First-principles data

| formula | space group | case | functional | E_vac − E_F [eV] |
|---|---|---|---|---|
| (001)-oriented Fe3Ta surface | Cmcm, No. 63 | - | r²SCAN | 4.86 |
| (0001)-oriented PtSe surface | R-3m, No. 166 | - | LDA | 5.15 |
| (001)-oriented Hf2SrH6 surface | P4/nmm, No. 129 | - | r²SCAN | 1.90 |
| (10-10)-oriented AlFe3Ti2 surface | P6_3/mmc, No. 194 | - | r²SCAN | 4.14 |
| (011)-oriented Al2Ta2Hf3Si surface | Cmcm, No. 63 | - | r²SCAN | 4.12 |
| (101)-oriented Rh5Re2Nb surface | Pmmn, No. 59 | - | r²SCAN | 4.37 |
| ZrTaCo2 | P21/m | (001) surface, no spin | PBEsol | 3.74 |
| Mn2AlGe | I4/mmm | (213) surface | r²SCAN | 4.40 |